HISS predicts that Au1 Hf4 Ir3 [Pm, monoclinic] has a theoretical band gap of 0.0 eV.

CHGNet 0.3.0 (machine-learned potential) predicts that Ba2 La1 O6 Ta1 [C2/m, monoclinic] (+1% uniaxial strain parallel to [100]) has an energy relative to the unstrained cell of 0.546 meV/atom and a uniaxial stress, positive in tension of 1.064 GPa.

AK13 gives C30H18 [C2/c] (at 8 GPa) a mean electron effective mass of 0.96 m_e.

r2SCAN predicts that Br6 Cs2 Np1 [Fm-3m, cubic] (remark: not the ground state) has a largest spin moment on one atom of 3.153 μB.

PBEsol gives In3 S2 Se1 Te1 [P-1, triclinic] (P-1 chemical order, 80% hetero-pairs) a formation energy of -0.4 eV/atom.

LDA gives B4 Mg1 Sn1 [P6/mmm, hexagonal] a density of states within about 0.2 eV of the Fermi level of 0.293 states/eV per atom.

evGW0@r2SCAN predicts that La2ScInO6 [P21/c] (at 9 GPa) has a theoretical smallest direct gap of 6.604 eV.

r2SCAN gives SrTa2O6 [P4/mmm] (+2% biaxial strain in the (001) plane, other dimensions held) a median energy of the optical transitions of 6.687 eV, an energy relative to the unstrained cell of 16.36 meV/atom and a mean in-plane stress, positive in tension of 9.447 GPa.